First-principles data

crystal, space group, case, theory, remark, ideal tensile strength (first maximum of the true stress) [GPa], critical engineering strain εc at peak tensile stress [%], relative change in ideal tensile strength (ITS) compared with the undoped material [%]
Mo, #229, "periodically ordered alloy containing 1 Sc_Mo per 16 Mo lattice sites, charge-neutral Mo15Sc cell with Pm-3m symmetry, uniaxial tensile loading along [100], all other stress components relaxed to zero", r²SCAN, not checked against measurements; earlier instabilities weren't tested, 28.9, 13.9, -8.5